Simulation summary

β-Si<sub>3</sub>N<sub>4</sub>, substitutional Mg on the Si site, charge 0, spin 1, about Cs symmetry, nucleus: Si with 4 N at 1.72 to 1.74 Å, 1.74 Å from the atom with the most spin / DD-PBE0 on HSE06 geometries (remark: the isotropic part lacks core polarization) / isotropic HFCC of ²⁹Si 14.2 MHz / axial component b of the ²⁹Si hyperfine tensor (A∥ = a + 2b) -0.17 MHz
diamond cubic Si (Fd-3m), substitutional Al paired with an interstitial Cr atom, charge +1, spin 2, about Cs symmetry, nucleus: Si with 4 Si at 2.33 to 2.41 Å and 1 Cr at 2.55 Å, 2.55 Å from the atom with the most spin / PBEsol on HSE06 geometries (remark: the isotropic part lacks core polarization) / isotropic HFCC of ²⁹Si 5.80 MHz / axial component b of the ²⁹Si hyperfine tensor (A∥ = a + 2b) 0.97 MHz
alpha-quartz SiO<sub>2</sub>, substitutional Ge on the Si site paired with the O vacancy, charge -1, spin 1/2, about C1 symmetry, nucleus: Si with 3 O at 1.64 to 1.66 Å and 1 Ge at 2.62 Å, 2.62 Å from the atom with the most spin / DD-PBE0 on HSE06 geometries (remark: a lower, rearranged state exists; the isotropic part lacks core polarization) / isotropic HFCC of ²⁹Si -976 MHz / axial component b of the ²⁹Si hyperfine tensor (A∥ = a + 2b) -34.2 MHz
4H-SiC, interstitial H atom paired with an interstitial O atom, 4H polytype, charge 0, spin 1/2, about C1 symmetry, nucleus: Si with 4 C at 1.87 to 1.90 Å, 2.75 Å from the atom with the most spin / PBEsol on HSE06 geometries (remark: this charge is never the stable one; the isotropic part lacks core polarization) / isotropic HFCC of ²⁹Si 0.61 MHz / axial component b of the ²⁹Si hyperfine tensor (A∥ = a + 2b) -2.22 MHz
zinc-blende Si<sub>0.5</sub>Ge<sub>0.5</sub>, Si self-interstitial, an ordered alloy, charge -1, spin 1/2, about C1 symmetry, nucleus: Si with 1 Si at 2.35 Å and 3 Ge at 2.41 Å, 4.34 Å from the atom with the most spin / DFT-HSE06 (remark: the state is in doubt; probably depends on the cell's size; the isotropic part lacks core polarization) / isotropic HFCC of ²⁹Si -109 MHz / axial component b of the ²⁹Si hyperfine tensor (A∥ = a + 2b) -2.72 MHz
sinoite (Si<sub>2</sub>N<sub>2</sub>O), O-on-N antisite paired with the Si vacancy, charge 0, spin 1/2, about C1 symmetry, nucleus: Si with 1 O at 1.61 Å and 3 N at 1.69 to 1.79 Å, 2.51 Å from the atom with the most spin / r2SCAN on HSE06 geometries (remark: the isotropic part lacks core polarization) / isotropic HFCC of ²⁹Si -13.1 MHz / axial component b of the ²⁹Si hyperfine tensor (A∥ = a + 2b) -1.79 MHz